First-principles data

Sr2NiReO6 (space group I4/m) / PBEsol / calculated band-gap energy 0.00 eV
Zr2Sn2PtSe10 (space group P3m1) / rev-vdW-DF2 / volume 24.7 Å3/atom
BaNiPb2 (space group Cmcm), -1% uniaxial strain along [100] / PBEsol / volume 27.2 Å3/atom
CdI2-type SiS2 / HSE12s (remark: doubtful: it includes the strain energy of another functional's geometry) / relative energy vs. the P6322 polymorph -167.8 meV per atom
Nb4W2CoAg (space group R-3m), on the lattice of Nb4W2CoCu / HSE06 / net magnetization 0.18 Bohr magnetons per atom
C4Br2F6Te (space group C2/c) / rVV10 / calculated band-gap energy 2.24 eV
ordered Si0.5Ge0.5 (space group P-6m2), +1.5% biaxial strain in the (10-10) plane, other dimensions held / GW (G₀W₀@r²SCAN) / calculated direct band gap 1.329 eV
Y2Cr2C3 (space group C2/m), +2% biaxial strain in the (001) plane, other dimensions held / r²SCAN+rVV10+SOC / calculated band-gap energy 0.00 eV